DFT results

Mg3Ni3MnO8 (R-3m) by r2SCAN+U → volume per atom 9.7 Å³/atom
NaZnAuO2 (P4/nmm) by HSE → E_f -0.77 eV per atom
rock-salt lanthanum monosulfide (Fm3̄m, No. 225) by r²SCAN → theoretical density 5.56 g/cm^3, cohesive energy 5.88 eV per atom, density of states at the Fermi energy 0.586 per eV per atom; vs experimental value: density 5.61 g/cm³ (x-ray), cohesive energy 281 kcal/mol (298 K)
LuMgNi2P2 (P63/mmc) by r²SCAN → bulk modulus B_0 115 GPa
sodium disulfate (C2, No. 5) by GGA-PBEsol → E_f -1.65 eV per atom; vs experimental value: Na2S2O7 (P-1): formation enthalpy -1925.1 kJ/mol, or -1.8138 eV/atom (298 K)
Cs4LiCl5 (P4/m) by r2SCAN+rVV10 → theoretical density 3.68 g/cm^3, E_compound − E_competing phases 53 meV per atom, cohesive energy 3.38 eV per atom
NiTa (Pm3̄m, No. 221) by r²SCAN → bulk modulus B_0 224 GPa
FeLaO₆Sb (P1, No. 1) by r²SCAN → E_f -2.18 eV per atom
LiSn (P6₂, No. 171) by r²SCAN → E_f -0.23 eV per atom; vs experimental value: LiSn (ζ): formation enthalpy -70.2 kJ/mol
Cl₆Fr₂LuTl (Fm3̄m, No. 225) by HSEsol → calculated min. direct gap 5.08 eV, calculated band gap in the presence of spin-orbit coupling 4.74 eV, theoretical density 4.91 g/cm^3, E_compound − E_competing phases 4 meV per atom
B₄LaPt₄ (P4₂/n, No. 86) by GGA-PBE → volume per atom 14.0 Å³/atom
CsNiO₂ (C2/m, No. 12) by r2SCAN+U (remark: the magnetic order is undecided) → net magnetization 0.25 μB/atom